- orthorhombic YIr2B2(010) surface (Fddd, orthorhombic), 4.6 Å thick: GGA-PBEsol density of states within about 0.2 eV of the Fermi level 0.681 states/eV per atom
- TaSiP, slab model of the (100) surface, ca. 8 Å thick, in the ordered crystal's own setting: PBEsol+SOC density of states within about 0.2 eV of the Fermi level 0.432 states/eV per atom
- tetragonal Sr4CaZn(101) surface (P4/mmm, tetragonal), 11.5 Å thick: HSE density of states within about 0.2 eV of the Fermi level 1.142 states/eV per atom
- FeAs, (001) film, about 9 Å thick, with Sb for the outermost As: r²SCAN density of states within about 0.2 eV of the Fermi level 0.679 states/eV per atom, spin polarisation near the Fermi level -31.44 %, largest spin moment on one atom 2.538 μB
- tetragonal MoRh3Al2(110) surface (P4/mmm, tetragonal), 4.0 Å thick: r²SCAN+rVV10 (remark: doubtful) density of states within about 0.2 eV of the Fermi level 0.942 states/eV per atom
- monoclinic MgAgF4(001) surface (P21/c, monoclinic), 8.1 Å thick: GGA-PBEsol density of states within about 0.2 eV of the Fermi level 0.703 states/eV per atom
- Ti6WIr5 (Cmmm), (010) surface, 6.4 Å film: GGA-PBEsol density of states within about 0.2 eV of the Fermi level 0.846 states/eV per atom
- rhombohedral ScHCl (R-3m, rhombohedral), 2D sheet, 3-layer-thick film: vdW-DF-C09 density of states within about 0.2 eV of the Fermi level 0.208 states/eV per atom
- orthorhombic Hf3CoGe2(001) surface (Pnma, orthorhombic), 10.3 Å thick: HSE density of states within about 0.2 eV of the Fermi level 0.487 states/eV per atom
- B19′ TiPd(010) surface, 6.8 Å thick: MS-PBEl density of states within about 0.2 eV of the Fermi level 1.497 states/eV per atom
- hexagonal Y3IrAu2In3(10-10) surface (P-62m, hexagonal), 19.8 Å thick: v2-sregTM density of states within about 0.2 eV of the Fermi level 0.754 states/eV per atom
- rhombohedral iron sesquioxide(10-11) surface (R-3c, rhombohedral), 5.8 Å thick: GGA-PBEsol density of states within about 0.2 eV of the Fermi level 0.782 states/eV per atom, spin polarisation near the Fermi level -48.97 %, largest spin moment on one atom 2.416 μB
- WAl, (001) film, about 11 Å thick, with Ga for the outermost Al: GGA-PBEsol (remark: doubtful) density of states within about 0.2 eV of the Fermi level 0.548 states/eV per atom
- monoclinic TaW2SnS8 (Cm, monoclinic), 2D sheet, 2-layer-thick film: HSE06+D3(BJ) density of states within about 0.2 eV of the Fermi level 0.194 states/eV per atom
- cubic DyPd2Sn (Fm-3m, cubic): GGA-PBEsol density of states within about 0.2 eV of the Fermi level 2.382 states/eV per atom, mean Fermi velocity 1.198 10⁵ m/s, spin polarisation near the Fermi level -79.33 %, largest spin moment on one atom 4.751 μB [experimental value: ordered moment = 6.7 μB (L2_1 (Heusler), for Dy)]
- monoclinic TaNbN(010) surface (P21/m, monoclinic), 4.6 Å thick: r²SCAN density of states within about 0.2 eV of the Fermi level 0.643 states/eV per atom